Computed values

Compound	Space group	Method	Highest magnetic moment on any atom [μB]	net magnetization [T]	Magnetic energy difference ΔE = E_other − EFM (lowest-energy other order) [meV per magnetic atom]
CoVO3F	Pc	r²SCAN+U	2.58	0.00	-2